First-principles data

Calculations on RuNiGe2 in P4/mmm (+3% biaxial strain in the (001) plane) with MS2 yield a density of states within about 0.2 eV of the Fermi level of 0.542 states/eV per atom.
With DFT-PBE, we obtain for PdNiSi2 in Pmn21 a density of states within about 0.2 eV of the Fermi level of 0.294 states/eV per atom.
Calculations on TiAl in P4/nmm (+3% uniaxial strain along [110], other dimensions held) with DFT-PBEsol yield a density of states within about 0.2 eV of the Fermi level of 0.970 states/eV per atom and a uniaxial stress, positive in tension of 4.267 GPa.
Calculations on 1T-TiSe2 in P-3m1 with r2SCAN+rVV10 yield a density of states within about 0.2 eV of the Fermi level of 0.197 states/eV per atom and a mean Fermi velocity of 3.444 10⁵ m/s.
Calculations on GaSn3 in Fm-3m with DFT-PBEsol (remark: doubtful) yield a density of states within about 0.2 eV of the Fermi level of 0.571 states/eV per atom and a mean Fermi velocity of 11.20 10⁵ m/s.
Calculations on SbZn3 in Pm-3m (on the lattice of TiZn3) with DFT (LDA) yield a density of states within about 0.2 eV of the Fermi level of 0.289 states/eV per atom.
Calculations on Fe3CoPt4 in C2/m (+1% uniaxial strain along [001]) with DFT-r2SCAN yield a density of states within about 0.2 eV of the Fermi level of 0.495 states/eV per atom, a spin polarisation near the Fermi level of -42.60 % and a largest spin moment on one atom of 3.317 μB.
With LAK, we obtain for ZnSbAsO in P4/nmm (at 3 GPa) a density of states within about 0.2 eV of the Fermi level of 0.087 states/eV per atom.
With DFT-PBE, we obtain for HfWSi in F-43m a density of states within about 0.2 eV of the Fermi level of 0.984 states/eV per atom and a mean Fermi velocity of 2.033 10⁵ m/s.
With DFT-r2SCAN, we obtain for ZrVMnOs in F-43m (remark: doubtful) a density of states within about 0.2 eV of the Fermi level of 0.279 states/eV per atom.
Calculations on HfZrTiN3 in Imm2 (-0.8% biaxial strain in the (001) plane) with DFT (LDA) yield a density of states within about 0.2 eV of the Fermi level of 0.383 states/eV per atom.
With rev-vdW-DF2, we obtain for ZrPtP2Br2 in Pm (remark: doubtful) a density of states within about 0.2 eV of the Fermi level of 0.287 states/eV per atom.
Calculations on LaZn2 in Imma (+1.6% biaxial strain in the (001) plane, other dimensions held) with DFT-PBEsol yield a density of states within about 0.2 eV of the Fermi level of 0.820 states/eV per atom, an energy relative to the unstrained cell of 4.291 meV/atom and a mean in-plane stress, positive in tension of 2.207 GPa.
Calculations on Cu2In in P63/mmc (on the lattice of Ag2In) with DFT-PBEsol yield a density of states within about 0.2 eV of the Fermi level of 0.288 states/eV per atom.
Calculations on Fe2PtPdNi4 in Pmmm (+2% biaxial strain in the (001) plane) with DFT-PBEsol yield a density of states within about 0.2 eV of the Fermi level of 0.822 states/eV per atom, a spin polarisation near the Fermi level of -62.23 %, a largest spin moment on one atom of 3.005 μB, an energy relative to the unstrained cell of 7.727 meV/atom and a mean in-plane stress, positive in tension of 5.002 GPa.
Calculations on Ir2PtNiGe4 in Pm with DFT-r2SCAN yield a density of states within about 0.2 eV of the Fermi level of 0.190 states/eV per atom.
With DFT-r2SCAN, we obtain for CuZr in Cm (+1.6% uniaxial strain along [100]) a density of states within about 0.2 eV of the Fermi level of 0.894 states/eV per atom.
With DFT-PBEsol, we obtain for SnCd3Se2Te2 in C2/m (on the lattice of SnGe3Se2Te2) a density of states within about 0.2 eV of the Fermi level of 0.135 states/eV per atom.
Calculations on a sheet of ordered Zr0.5Ti0.5PBr with DFT-PBE (remark: doubtful) yield a density of states within about 0.2 eV of the Fermi level of 0.337 states/eV per atom.
As measured, CoFe (Pm-3m) has an ordered moment of 2.9 μB (for Fe, ordered alloy, neutron diffraction and magnetometer). With DFT-PBE, we obtain for B2 CoFe in Pm-3m a density of states within about 0.2 eV of the Fermi level of 0.720 states/eV per atom, a mean Fermi velocity of 3.845 10⁵ m/s, a spin polarisation near the Fermi level of -56.51 % and a largest spin moment on one atom of 2.785 μB.
Calculations on Ag2CuAl in P3m1 (-1.6% uniaxial strain along [11-20]) with PBE+D3 yield a density of states within about 0.2 eV of the Fermi level of 0.202 states/eV per atom.
Calculations on tetragonal MoGe2 (+2.4% shear strain between [100] and [001]) with DFT-PBE yield a density of states within about 0.2 eV of the Fermi level of 0.255 states/eV per atom, a mean Fermi velocity of 3.921 10⁵ m/s, an energy relative to the unstrained cell of 3.869 meV/atom and a shear stress of 3.361 GPa.
With DFT-PBE, we obtain for Ti2TaMoSi4 in Pmm2 a density of states within about 0.2 eV of the Fermi level of 0.456 states/eV per atom.
Calculations on B2 RuAl in Pm-3m (at 4 GPa) with SCAN yield a density of states within about 0.2 eV of the Fermi level of 0.718 states/eV per atom and a mean Fermi velocity of 6.128 10⁵ m/s.
With TPSS, we obtain for TiVN2 in R-3m a density of states within about 0.2 eV of the Fermi level of 0.546 states/eV per atom and a mean Fermi velocity of 4.665 10⁵ m/s.
Calculations on LaPt2GeSi in Pmm2 (+4.5% biaxial strain in the (100) plane, other dimensions held) with BLYP yield a density of states within about 0.2 eV of the Fermi level of 0.573 states/eV per atom.
Calculations on Zr2CSn MAX phase (+0.8% uniaxial strain along [11-20]) with rev-vdW-DF2 yield a density of states within about 0.2 eV of the Fermi level of 0.393 states/eV per atom.
Calculations on Nb3Sb in Pm-3n with DFT-PBE (remark: doubtful) yield a density of states within about 0.2 eV of the Fermi level of 0.485 states/eV per atom.
With DFT-PBEsol, we obtain for Ti2MoPt in Fm-3m (remark: doubtful) a density of states within about 0.2 eV of the Fermi level of 0.347 states/eV per atom.
Calculations on WNbIr2Co4 in Amm2 with DFT-r2SCAN yield a density of states within about 0.2 eV of the Fermi level of 0.397 states/eV per atom, a spin polarisation near the Fermi level of -19.00 % and a largest spin moment on one atom of 1.145 μB.
Calculations on PbPdO2 in Imma with DFT-PBEsol (remark: doubtful) yield a density of states within about 0.2 eV of the Fermi level of 0.072 states/eV per atom.
With DFT (LDA), we obtain for B2 TiRh in Pm-3m a density of states within about 0.2 eV of the Fermi level of 1.534 states/eV per atom.